Simulation summary

S impurity at an interstitial site in the Σ75 asymmetric GB of fcc Cu, θ = 52.2°, (3 -4 0)/(2 -11 10), MLIP stability rank 33/62 (rank 1 most stable), solute coverage 1.04 atoms/nm² by RPBE (remark: not checked against measurements; the solute changed the boundary's structure) → binding energy relative to the solute's most stable bulk Cu site, negative when bound -0.45 eV